{"compound": "monoclinic HfO2", "space_group": "P21/c, No. 14", "system": "Lu–Y complex (LuHf–YHf), charge -1, spin 1/2, about C1 symmetry, nucleus: Hf with 7 O at 2.05 to 2.21 Å, 2.1 Å from the atom with the most spin", "method": "PBEsol on HSE06 geometries", "remark": "this charge is never the stable one", "net spin on the atom (in its Voronoi cell) [electrons]": -0.012}